Hf2NbAlC4 [Pmmm] by PBEsol => bulk modulus K 244 GPa
Na2AlGaSe4 [I-42m] by SevenNet-l3i5 (machine-learned potential) => bulk modulus K 26 GPa
ZrRuGa [P6̄2m] by PBEsol => bulk modulus K 184 GPa
LaAu4Zn [F-43m] by PET-OMAD-S (machine-learned potential) => bulk modulus K 110 GPa
Al₄AsSb₃ [P3m1] by LDA => bulk modulus K 60 GPa
SrMgZn₅ [I4̄m2] by PBEsol => bulk modulus K 57 GPa
CuIn₃P₂Se₂ [P4̄m2] by PBEsol => bulk modulus K 65 GPa
LiBaSH [P4/nmm] by MACE-MPA-0 (machine-learned potential) => bulk modulus K 31 GPa
GeSi₃ [P6̄m2] by r2SCAN => bulk modulus K 91 GPa
TiVGe [Ima2] by PBEsol => bulk modulus K 161 GPa
Mg₃Pt₂ZnGa₃ [P6̄2m] by PET-MAD-S 1.6 (machine-learned potential) => bulk modulus K 89 GPa
LiBaScAs2 [I-4m2] by PBEsol => bulk modulus K 45 GPa
Cs₃NaS [Pm3̄m] by PBEsol => bulk modulus K 8 GPa
YAlO3 [R-3] by PET-OMat-S (machine-learned potential) => bulk modulus K 169 GPa; vs experiment: YAlO3 (GdFeO3-type perovskite, Pnma): bulk modulus 192 GPa (isothermal, from high-pressure compression)
potassium germyl (KGeH₃) [P2₁/m] by PBEsol => bulk modulus K 13 GPa
Mg₂CdHgSe₄ [I4̄] by AM05 => bulk modulus K 50 GPa